First-principles data

* initially bare bixbyite-type In₂O₃(111) after O → 2 Br exchange at 1.7 O sites per nm², reaction O(surface) + 2 HBr(g) → 2 Br(surface) + H2O(g), lateral cell area of 1.78 nm²: RPBE//r2SCAN+rVV10 (remark: not checked against measurements) integral reaction energy at this coverage, averaged from zero coverage -2.29 eV, avg. reaction energy, initial coverage 0.6 nm⁻², final coverage as stated -2.17 eV
* hafnon (HfSiO₄), migration of the gallium interstitial, path: the lowest for long-range travel along one line, charge +3: HSE06 hybrid DFT (remark: not checked against measurements) migration barrier Em 0.30 eV, migration volume ΔVm = ∂Em/∂P 1.7 Å3, strain derivative of the migration barrier for biaxial strain in the (001) plane (tensile positive) -60 meV/%, strain derivative of the migration barrier for uniaxial stress along [100] (tensile strain positive) -29 meV/%
* amorphous In-Ga-Zn oxide (In:Ga:Zn = 2:2:1), O atom (bonded to 3 In and 1 Ga; 3.71 Å from the defect) at interstitial H (charge +1; as a hydroxyl; nearest metals Zn at 2.4 Å, Zn at 2.4 Å, In at 2.7 Å, In at 3.4 Å and Ga at 3.5 Å): r2SCAN meta-GGA (remark: such values missed their lab check; a learned potential made the glass) oxygen-17 quadrupolar coupling C_Q 1.19 MHz, EFG tensor asymmetry 0.64
* short-circuited TiN(111)/Hf₀.₅Zr₀.₅O₂(001)/TiN(111) capacitor with a polar Pca2_1 film and Ti-terminated electrodes, 8 cation planes thick, ordered alloy, rock-salt TiN strained to fit the film, abrupt single-domain model, polarization counted from cubic fluorite, polarized from bottom to top, with one O vacancy between cation planes 1 and 2 from the bottom, on a site that is fourfold in the bulk, one per 79 Å², neutral cell, planes counted from the interface that the polarization points away from: r2SCAN+rVV10 (remark: not checked against measurements; the film became distorted at an interface) Bader charge averaged over the cations in cation plane 1 2.06 e, Bader charge averaged over the cations in cation plane 2 2.59 e, Bader charge averaged over the cations in cation plane 3 2.67 e, Bader charge averaged over the cations in cation plane 4 2.67 e, Bader charge averaged over the cations in cation plane 5 2.67 e, Bader charge averaged over the cations in cation plane 6 2.63 e
* gas-phase ion-pair formation e⁻ + InH(NMe3) → In(NMe3)⁺ + H⁻ + e⁻: CCSD(T)//ωB97X-D3(BJ) (remark: not checked against measurements) thermochemical threshold at 0 K 6.62 eV
* 5-layer stack of WSe2 in AbA CaC BcB AbA BaB stacking, stacking listed bottom to top, anions in uppercase: HSE06 on r2SCAN+rVV10 geometries (remark: not checked against measurements) vacuum-aligned VBM at Γ (upper-side vacuum) -5.179 eV, layer 1 character of the valence-band maximum (bottom layer = 1) 15 %, layer 2 character of the valence-band maximum (bottom layer = 1) 43 %, layer 3 character of the valence-band maximum (bottom layer = 1) 31 %, layer 4 character of the valence-band maximum (bottom layer = 1) 10 %, layer 5 character of the valence-band maximum (bottom layer = 1) 1 %
* α-PbO2-type TiO2, stress-free, space group Pbcn: HSE06 on r2SCAN+rVV10 geometries (remark: not checked against measurements; the α-PbO2-type cell's phonons weren't tested) theoretical bandgap 4.23 eV
* zinc-blende SiGe, boron interstitial (Bᵢ), an ordered alloy, charge -1, atom: B with 3 Si at 2.01 to 2.06 Å and 1 Ge at 2.06 Å, part of the defect: r2SCAN ΔSCF (remark: such values missed their lab check, which had only other elements; one k-point can split like atoms by about 0.3 eV) B 1s XPS chemical shift vs. B on the Ge site (q = -1) -0.61 eV, initial-state contribution to the B 1s core-level shift relative to substitutional B on the Ge site in charge state -1 -0.48 eV, final-state screening term in ΔEB(B 1s) relative to B_Ge(q = -1) -0.13 eV
* low-density amorphous InGaZnO₄ (5.53 g/cm³), In atom (bonded to 6 O; to 5 O without the defect; 3.92 Å from the defect) at interstitial H (charge -1; as H on metal; nearest metals Zn at 1.6 Å, Zn at 1.7 Å, Zn at 2.5 Å, Zn at 2.9 Å and Zn at 3.1 Å): r2SCAN meta-GGA (remark: not checked against measurements; a learned potential made the glass; usually not the lowest form at this charge; includes a lasting rearrangement of the glass; without the cell's charged background, about 0.2 eV higher per unit of positive charge; with the core hole its sign may differ) initial-state In 1s core-level binding energy shift relative to the In average in the defect-free film -0.07 eV, In 1s BE shift (initial state only, same atom, defective minus pristine) 0.03 eV
* Si(100)-(2×1), with one F on each dimer atom, etch step (*Si)2(*SiF)SnF + HF(g) → (*Si)2SnF2 + *SiHF (HF breaking the Sn-Si dimer bond; Sn in place of the reacting Si atom), 1.18 nm² cell: HSE06-D3(BJ)//r2SCAN+rVV10 (remark: its k-points omit Γ, so the gap may be too wide) theoretical electronic gap of the starting thin slab model, counting surface states 1.83 eV, highest occupied orbital energy of the initial slab on the absolute vacuum scale -7.21 eV, LUMO level of the slab before the etch step (E_vac = 0) -5.38 eV, theoretical electronic band gap of the thin slab in the transition structure, with surface states included 1.85 eV, theoretical band gap of the thin slab with adsorbed products, including surface states 1.87 eV
* amorphous InGaZnO_x (In/Ga/Zn molar ratio 1/3/2), O atom (bonded to 1 In, 1 Ga and 1 Zn; 2.83 Å from the defect) at an O vacancy holding one H (charge -1; as H on metal; the missing O was bonded to 3 Ga; nearest metals Ga at 1.4 Å, In at 2.1 Å, Zn at 2.4 Å, Ga at 3.3 Å and Ga at 3.4 Å): LAK on r2SCAN geometries (remark: such values missed their lab check; a learned potential made the glass; metals trap two of the electrons, and in HSE06 such forms are almost never as stable as charge +1) oxygen-17 quadrupolar coupling C_Q 4.56 MHz
* 4H-SiC [P63mc], interstitial Au, net spin 1 μB at charge 0 and 0 μB at charge -1, in a metastable form at charge 0: r2SCAN meta-GGA (remark: one charge is never the lowest (negative U); this method missed its lab check) acceptor ionization energy (0/−) 1.82 eV, (0/−) level's depth below the conduction band minimum 0.79 eV
* SiO₂-covered Si(001) (model #3), added Cl atom (bonded to 1 Si at 2.07 Å; 0.4 Å into the amorphous SiO2 from the interface) at a Si dangling bond (backed by three Si, a centre of the Pb family) with added Cl (charge 0; 0.2 Å into the Si from the interface) in a stack: r2SCAN ΔSCF on HSE06 geometries (remark: atoms' shifts narrowly missed their lab check; one small model of the interface) XPS binding energy of Cl 2p3/2 from the silicon valence-band edge, calibrated to a single measured peak 198.67 eV
* N vacancy near the interface of Si₃N₄ on the polar faces of GaN, a-Si₃N₄/GaN(0001) Ga-face, interface 1, 3.4 Å into the a-Si₃N₄, site bonded to 3 Si: HSE06 hybrid DFT (remark: one site in one model; this method missed its lab check) vertical charge transition level above the GaN VBM (charge 0 → -1) 3.91 eV, E(q = -1, geometry of q = 0) − E(q = -1, relaxed geometry) 0.78 eV, vertical charge transition level above the GaN VBM (charge -1 → 0) 2.26 eV, E(q = 0, geometry of q = -1) − E(q = 0, relaxed geometry) 0.87 eV, mass-weighted distortion ΔQ (0/-1) 2.2 amu^½ Å
* Langmuir–Hinshelwood step cyclo[C(CHCH₃)CHCHCHCHCH](a) + O(a) → cyclo[C(CHCH₂)CHCHCHCHCH](a) + OH(a) over Mo(321): rev-vdW-DF2 (remark: not checked against measurements) reaction energy E_rxn, non-interacting separate adsorbates 0.29 eV
* Zr(ads) on the CrB-type ZrSi(001) surface (Si/Zr termination), non-reconstructed surface: RPBE (remark: the same calculation in r2SCAN missed its lab check on pure metals' adatoms; its lowest form is Zr on Si's site plus Si adatom; this ideal face wouldn't be stable in equilibrium) migration barrier parallel to [100] 2.32 eV, diffusion activation energy parallel to [100], including the defect formation energy, for the stoichiometric crystal at 300 °C 3.86 eV, barrier height for diffusion in the [100] direction (lowest metastable state on the path taken as zero) 1.76 eV, migration energy barrier transverse to [100] 2.32 eV, effective diffusion barrier across [100], formation energy plus migration barrier, stoichiometric crystal at 300 °C 3.86 eV, migration energy perpendicular to [100] referenced to the lowest metastable state on the path 1.76 eV